Calculated properties

rev-vdW-DF2//r2SCAN+rVV10 predicts that the reaction O-H* + SiMe2(OMe)2 → O-SiMe2(OMe)* + MeOH (first ligand exchange) on hydroxylated Al2O3(0001) of the α phase, with 15.3 bridging OH groups per nm² (1.37 nm² surface cell) (remark: r2SCAN+rVV10 missed its lab check on barriers; a higher saddle may lie on the way) has an energy barrier relative to the adsorbed reactants of 1.24 eV, a TS energy relative to isolated reactants of 0.48 eV, a back-reaction barrier from the surface-bound products of 1.24 eV and an overall Ea (max. rise from any state to a later state, incl. desorption) of 1.24 eV.